Calculated properties

ωB97X-D3(BJ) run on exit-channel complex of the gas-phase SiH2Br2 + AlH3 → SiH3Br + AlH2Br ligand exchange, in the singlet electronic state finished: d(Si–Br) for the bond broken by the reaction = 3.55 angstrom, Mayer bond order for the silicon–bromine bond that undergoes cleavage in the reaction = 0.05, d(Al–H) for the bond broken by the reaction = 3.31 angstrom, Mayer bond order for the aluminum–hydrogen bond that undergoes cleavage in the reaction = 0.00, Si–H distance (bond formed in the reaction) = 1.47 angstrom, Si-H Mayer bond order (bond formed by the reaction) = 0.95